Crystal; Symmetry; System; Theory; Calculated electronic gap between occupied and empty levels [eV]
monoclinic strontium fluoroberyllate; #14; Cu substitutional on Be, on 1 of 8 sublattice sites; DFT-PBEsol; 0.830
rhombohedral Al5In2P4As3; #160; neutral In vacancy (site 2 of 2), 42 atoms/cell; DFT-HSE06; 0.000